r2SCAN+U predicts that the (001) surface of Ho2Mn2O7 in P21 has an adsorption energy of H on an anion of -1.72 eV.
DFT-r2SCAN gives NiPd4Al in Cmmm a largest atomic moment of 0.89 μB, a magnetisation of 0.00 T, a size of the spin polarisation at Fermi level of 0.00 % and a lead of parallel spins over the best other order of -11 meV per magnetic atom.
r2SCAN+rVV10 gives the (023) surface of Sc4GeS2 in Cmcm a work function of 3.21 eV.
r2SCAN+D4 predicts that GaTa52Se27 in No. 1 has a bulk modulus of 60 GPa.
DFT-r2SCAN gives Sc2NiGe6 in No. 65 (elements: metals) an energy of the cheapest swap of two unlike atoms of 2.22 eV.
DFT-r2SCAN gives a (0 2 1)-oriented surface of Mn2Os3Si in No. 63 a surface energy of 3.07 J/m².
DFT-r2SCAN gives RbHfO3 in Pm-3m a net magnetic moment of 0.20 μB per atom.
r2SCAN+U gives MnHfO3 in No. 32 a bulk modulus of 163 GPa.
r2SCAN+rVV10 gives a (2 0 1)-oriented surface of NaSn6Ge24MoTe32 in No. 8 a surface energy of 0.34 J/m².
DFT-r2SCAN predicts that a (1 1 2)-oriented surface of Zr3SnO8 in No. 115 has a surface energy of 1.35 J/m².
r2SCAN+rVV10 predicts that BaBi2Ru8O24 in R-3 has an exfoliation energy of 23.2 meV/Å².
DFT-r2SCAN gives MgTiTeO6 in No. 150 a net magnetic moment of 0.00 μB per atom.
DFT-r2SCAN predicts that Co11Ga in No. 164 has a calculated band gap of 0.00 eV.
r2SCAN+U gives Gd2FeSbO7 in No. 74 a shear modulus of 98 GPa and a Young's modulus of 250 GPa.
DFT (LDA) predicts that Ta3V2BeSi3 in No. 193 has a formation energy of -0.60 eV per atom.
DFT-r2SCAN gives GdYSc3GaO6(O2)3 in No. 1 a calculated band gap of 3.71 eV.